Computed values

1. BaCa(CO3)2 (space group P321): r2SCAN largest longitudinal piezoelectric stress constant 0.02 C/m², largest longitudinal piezoelectric modulus d 0.4 pC/N, max. shear d coefficient 0.7 pC/N, magnitude of the hydrostatic piezoelectric coefficient d<sub>h</sub> 0.0 pC/N, highest longitudinal piezoelectric coefficient g 5.3 mV m/N, largest electromechanical coupling k_t² 0.0 %
2. orthorhombic Li<sub>2</sub>VO<sub>6</sub>P (space group #33): r2SCAN largest longitudinal piezoelectric stress constant 0.51 C/m², largest longitudinal piezoelectric modulus d 4.8 pC/N, max. shear d coefficient 10.6 pC/N, magnitude of the hydrostatic piezoelectric coefficient d<sub>h</sub> 2.7 pC/N, highest longitudinal piezoelectric coefficient g 61.4 mV m/N, largest electromechanical coupling k_t² 2.4 %
3. tetragonal ordered Mg<sub>0.5</sub>Zn<sub>0.5</sub>SnAs<sub>2</sub> (space group #82): r2SCAN+rVV10 and r2SCAN largest longitudinal piezoelectric stress constant 0.02 C/m², largest longitudinal piezoelectric modulus d 0.2 pC/N, max. shear d coefficient 0.8 pC/N, magnitude of the hydrostatic piezoelectric coefficient d<sub>h</sub> 0.0 pC/N, highest longitudinal piezoelectric coefficient g 1.8 mV m/N, largest electromechanical coupling k_t² 0.0 %
4. double perovskite CrFeBi<sub>2</sub>O<sub>6</sub>: r2SCAN+U and HSE06 largest longitudinal piezoelectric stress constant 4.59 C/m², largest longitudinal piezoelectric modulus d 41.9 pC/N, max. shear d coefficient 78.0 pC/N, magnitude of the hydrostatic piezoelectric coefficient d<sub>h</sub> 24.2 pC/N, highest longitudinal piezoelectric coefficient g 73.3 mV m/N, largest electromechanical coupling k_t² 25.8 %
5. orthorhombic SnAu<sub>2</sub>S<sub>3</sub> (space group #36): r2SCAN+rVV10 and r2SCAN largest longitudinal piezoelectric stress constant 0.15 C/m², largest longitudinal piezoelectric modulus d 9.9 pC/N, max. shear d coefficient 14.6 pC/N, magnitude of the hydrostatic piezoelectric coefficient d<sub>h</sub> 1.5 pC/N, highest longitudinal piezoelectric coefficient g 124 mV m/N, largest electromechanical coupling k_t² 0.7 %
6. tetragonal ordered ZnGe<sub>0.5</sub>Si<sub>0.5</sub>As<sub>2</sub> (space group #82): r2SCAN largest longitudinal piezoelectric stress constant 0.12 C/m², largest longitudinal piezoelectric modulus d 1.0 pC/N, max. shear d coefficient 2.7 pC/N, magnitude of the hydrostatic piezoelectric coefficient d<sub>h</sub> 0.0 pC/N, highest longitudinal piezoelectric coefficient g 8.1 mV m/N, largest electromechanical coupling k_t² 0.1 %
7. monoclinic ordered Hf<sub>0.5</sub>Zr<sub>0.5</sub>O<sub>2</sub> (space group #4): r2SCAN largest longitudinal piezoelectric stress constant 1.44 C/m², largest longitudinal piezoelectric modulus d 3.1 pC/N, max. shear d coefficient 7.5 pC/N, magnitude of the hydrostatic piezoelectric coefficient d<sub>h</sub> 7.7 pC/N, highest longitudinal piezoelectric coefficient g 15.4 mV m/N, largest electromechanical coupling k_t² 2.8 %
8. rhombohedral Y<sub>4</sub>Ba<sub>3</sub>O<sub>9</sub> (space group #155): r2SCAN largest longitudinal piezoelectric stress constant 0.05 C/m², largest longitudinal piezoelectric modulus d 0.4 pC/N, max. shear d coefficient 4.8 pC/N, magnitude of the hydrostatic piezoelectric coefficient d<sub>h</sub> 0.0 pC/N, highest longitudinal piezoelectric coefficient g 2.1 mV m/N, largest electromechanical coupling k_t² 0.0 %
9. rhombohedral Mg<sub>3</sub>Si<sub>9</sub>B<sub>36</sub>C (space group #160): r2SCAN largest longitudinal piezoelectric stress constant 1.05 C/m², largest longitudinal piezoelectric modulus d 3.1 pC/N, max. shear d coefficient 2.7 pC/N, magnitude of the hydrostatic piezoelectric coefficient d<sub>h</sub> 2.6 pC/N, highest longitudinal piezoelectric coefficient g 14.2 mV m/N, largest electromechanical coupling k_t² 1.5 %
10. orthorhombic HgSO<sub>4</sub> (space group #31): r2SCAN largest longitudinal piezoelectric stress constant 0.46 C/m², largest longitudinal piezoelectric modulus d 12.4 pC/N, max. shear d coefficient 29.4 pC/N, magnitude of the hydrostatic piezoelectric coefficient d<sub>h</sub> 2.9 pC/N, highest longitudinal piezoelectric coefficient g 108 mV m/N, largest electromechanical coupling k_t² 2.1 %
11. monoclinic Ga<sub>2</sub>Te<sub>5</sub> (space group #9): r2SCAN+rVV10 and r2SCAN largest longitudinal piezoelectric stress constant 1.00 C/m², largest longitudinal piezoelectric modulus d 68.0 pC/N, max. shear d coefficient 173 pC/N, magnitude of the hydrostatic piezoelectric coefficient d<sub>h</sub> 4.5 pC/N, highest longitudinal piezoelectric coefficient g 124 mV m/N, largest electromechanical coupling k_t² 5.3 %
12. triclinic Mo<sub>2</sub>La<sub>2</sub>O<sub>9</sub> (space group #1): r2SCAN largest longitudinal piezoelectric stress constant 1.25 C/m², largest longitudinal piezoelectric modulus d 11.5 pC/N, max. shear d coefficient 19.5 pC/N, magnitude of the hydrostatic piezoelectric coefficient d<sub>h</sub> 7.3 pC/N, highest longitudinal piezoelectric coefficient g 53.5 mV m/N, largest electromechanical coupling k_t² 4.1 %
13. defect chalcopyrite In<sub>2</sub>ZnSe<sub>4</sub>: r2SCAN+rVV10 and r2SCAN largest longitudinal piezoelectric stress constant 0.25 C/m², largest longitudinal piezoelectric modulus d 4.4 pC/N, max. shear d coefficient 8.6 pC/N, magnitude of the hydrostatic piezoelectric coefficient d<sub>h</sub> 0.0 pC/N, highest longitudinal piezoelectric coefficient g 48.1 mV m/N, largest electromechanical coupling k_t² 0.9 %
14. YAgBi2S5 (space group Cmc21): r2SCAN+rVV10 and r2SCAN largest longitudinal piezoelectric stress constant 1.72 C/m², magnitude of the hydrostatic piezoelectric coefficient d<sub>h</sub> 11.2 pC/N, highest longitudinal piezoelectric coefficient g 231 mV m/N, largest electromechanical coupling k_t² 13.9 %, max. thickness-shear k² 73.8 %
15. PdSnS (space group P213): r2SCAN largest longitudinal piezoelectric stress constant 0.07 C/m², largest longitudinal piezoelectric modulus d 0.8 pC/N, max. shear d coefficient 1.4 pC/N, magnitude of the hydrostatic piezoelectric coefficient d<sub>h</sub> 0.0 pC/N, highest longitudinal piezoelectric coefficient g 2.3 mV m/N, largest electromechanical coupling k_t² 0.0 %
16. monoclinic BeZnSe<sub>2</sub> (space group #8): r2SCAN largest longitudinal piezoelectric stress constant 0.13 C/m², largest longitudinal piezoelectric modulus d 1.2 pC/N, max. shear d coefficient 2.5 pC/N, magnitude of the hydrostatic piezoelectric coefficient d<sub>h</sub> 0.2 pC/N, highest longitudinal piezoelectric coefficient g 16.2 mV m/N, largest electromechanical coupling k_t² 0.2 %
17. cubic ZnLiP (space group #216): r2SCAN largest longitudinal piezoelectric stress constant 0.76 C/m², largest longitudinal piezoelectric modulus d 6.2 pC/N, max. shear d coefficient 10.7 pC/N, magnitude of the hydrostatic piezoelectric coefficient d<sub>h</sub> 0.0 pC/N, highest longitudinal piezoelectric coefficient g 46.6 mV m/N, largest electromechanical coupling k_t² 2.9 %
18. orthorhombic AlBiSr<sub>2</sub>S<sub>5</sub> (space group #36): r2SCAN largest longitudinal piezoelectric stress constant 0.38 C/m², largest longitudinal piezoelectric modulus d 4.7 pC/N, max. shear d coefficient 11.3 pC/N, magnitude of the hydrostatic piezoelectric coefficient d<sub>h</sub> 1.7 pC/N, highest longitudinal piezoelectric coefficient g 22.2 mV m/N, largest electromechanical coupling k_t² 0.7 %
19. FeP4 (space group C2221): r2SCAN largest longitudinal piezoelectric stress constant 0.12 C/m², largest longitudinal piezoelectric modulus d 0.7 pC/N, max. shear d coefficient 2.9 pC/N, magnitude of the hydrostatic piezoelectric coefficient d<sub>h</sub> 0.0 pC/N, highest longitudinal piezoelectric coefficient g 3.6 mV m/N, largest electromechanical coupling k_t² 0.0 %
20. chalcopyrite ZnSiSb<sub>2</sub>: r2SCAN+rVV10 and r2SCAN largest longitudinal piezoelectric stress constant 0.07 C/m², largest longitudinal piezoelectric modulus d 0.8 pC/N, max. shear d coefficient 2.5 pC/N, magnitude of the hydrostatic piezoelectric coefficient d<sub>h</sub> 0.0 pC/N, highest longitudinal piezoelectric coefficient g 5.7 mV m/N, largest electromechanical coupling k_t² 0.0 %
21. tetragonal ordered In<sub>0.75</sub>Al<sub>0.25</sub>Sb (space group #121): r2SCAN+rVV10 and r2SCAN largest longitudinal piezoelectric stress constant 0.12 C/m², largest longitudinal piezoelectric modulus d 1.8 pC/N, max. shear d coefficient 3.3 pC/N, magnitude of the hydrostatic piezoelectric coefficient d<sub>h</sub> 0.0 pC/N, highest longitudinal piezoelectric coefficient g 13.3 mV m/N, largest electromechanical coupling k_t² 0.1 %
22. trigonal AgYS<sub>2</sub> (space group #156): r2SCAN largest longitudinal piezoelectric stress constant 0.53 C/m², magnitude of the hydrostatic piezoelectric coefficient d<sub>h</sub> 0.5 pC/N, largest electromechanical coupling k_t² 2.2 %, maximum e<sub>31</sub>,f 0.77 C/m²
23. rhombohedral In<sub>2</sub>Mg<sub>3</sub>Se<sub>6</sub> (space group #146): r2SCAN+rVV10 and r2SCAN largest longitudinal piezoelectric stress constant 0.36 C/m², largest longitudinal piezoelectric modulus d 8.6 pC/N, max. shear d coefficient 13.3 pC/N, magnitude of the hydrostatic piezoelectric coefficient d<sub>h</sub> 1.7 pC/N, highest longitudinal piezoelectric coefficient g 95.4 mV m/N, largest electromechanical coupling k_t² 2.3 %
24. trigonal AlSrGeH (space group #156): r2SCAN largest longitudinal piezoelectric stress constant 0.60 C/m², largest longitudinal piezoelectric modulus d 8.4 pC/N, max. shear d coefficient 7.9 pC/N, magnitude of the hydrostatic piezoelectric coefficient d<sub>h</sub> 8.2 pC/N, highest longitudinal piezoelectric coefficient g 52.8 mV m/N, largest electromechanical coupling k_t² 3.1 %
25. triclinic Ag<sub>2</sub>BaGeTeS<sub>3</sub> (space group #1): r2SCAN+rVV10 and r2SCAN largest longitudinal piezoelectric stress constant 0.69 C/m², largest longitudinal piezoelectric modulus d 20.5 pC/N, max. shear d coefficient 38.8 pC/N, magnitude of the hydrostatic piezoelectric coefficient d<sub>h</sub> 17.3 pC/N, highest longitudinal piezoelectric coefficient g 152 mV m/N, largest electromechanical coupling k_t² 8.3 %
26. Y2P4O13 (space group C2221): r2SCAN largest longitudinal piezoelectric stress constant 0.00 C/m², largest longitudinal piezoelectric modulus d 0.1 pC/N, max. shear d coefficient 0.2 pC/N, magnitude of the hydrostatic piezoelectric coefficient d<sub>h</sub> 0.0 pC/N, highest longitudinal piezoelectric coefficient g 0.9 mV m/N, largest electromechanical coupling k_t² 0.0 %
27. monoclinic CrInScF<sub>6</sub> (space group #5): r2SCAN+U and HSE06 largest longitudinal piezoelectric stress constant 0.50 C/m², largest longitudinal piezoelectric modulus d 14.0 pC/N, max. shear d coefficient 31.6 pC/N, magnitude of the hydrostatic piezoelectric coefficient d<sub>h</sub> 13.0 pC/N, highest longitudinal piezoelectric coefficient g 150 mV m/N, largest electromechanical coupling k_t² 6.1 %
28. hexagonal Ga<sub>9</sub>Tl<sub>3</sub>O<sub>2</sub>S<sub>13</sub> (space group #174): r2SCAN largest longitudinal piezoelectric stress constant 0.68 C/m², magnitude of the hydrostatic piezoelectric coefficient d<sub>h</sub> 0.0 pC/N, highest longitudinal piezoelectric coefficient g 102 mV m/N, maximum e<sub>31</sub>,f 1.04 C/m²
29. chalcopyrite Ga<sub>0.5</sub>Al<sub>0.5</sub>As (space group #122): r2SCAN largest longitudinal piezoelectric stress constant 0.17 C/m², largest longitudinal piezoelectric modulus d 1.5 pC/N, max. shear d coefficient 2.6 pC/N, magnitude of the hydrostatic piezoelectric coefficient d<sub>h</sub> 0.0 pC/N, highest longitudinal piezoelectric coefficient g 14.1 mV m/N, largest electromechanical coupling k_t² 0.2 %
30. orthorhombic CaO<sub>3</sub> (space group #41): r2SCAN largest longitudinal piezoelectric stress constant 0.71 C/m², largest longitudinal piezoelectric modulus d 13.0 pC/N, max. shear d coefficient 19.1 pC/N, magnitude of the hydrostatic piezoelectric coefficient d<sub>h</sub> 0.6 pC/N, highest longitudinal piezoelectric coefficient g 176 mV m/N, largest electromechanical coupling k_t² 6.9 %
31. tetragonal MnZn<sub>2</sub>MgS<sub>4</sub> (space group #121): r2SCAN and HSE06 largest longitudinal piezoelectric stress constant 0.22 C/m², largest longitudinal piezoelectric modulus d 3.1 pC/N, max. shear d coefficient 6.0 pC/N, magnitude of the hydrostatic piezoelectric coefficient d<sub>h</sub> 0.0 pC/N, highest longitudinal piezoelectric coefficient g 44.8 mV m/N, largest electromechanical coupling k_t² 0.6 %
32. luzonite-type In<sub>0.25</sub>Ga<sub>0.75</sub>As: r2SCAN+rVV10 and r2SCAN largest longitudinal piezoelectric stress constant 0.21 C/m², largest longitudinal piezoelectric modulus d 2.0 pC/N, max. shear d coefficient 3.4 pC/N, magnitude of the hydrostatic piezoelectric coefficient d<sub>h</sub> 0.0 pC/N, highest longitudinal piezoelectric coefficient g 15.5 mV m/N, largest electromechanical coupling k_t² 0.2 %